Calculated properties

At the DFT-LDA level, K2SnCl6 [Fm-3m] (-1.2% uniaxial strain along [110]) (remark: doubtful) shows a hole mass (harmonic mean over directions) of 1.097 m_e.
According to optB86b-vdW, CuNi₃Co₄ [Pmmm, orthorhombic] (under uniaxial strain of +3% in the [010] direction) has a net moment of 1.05 μB/atom.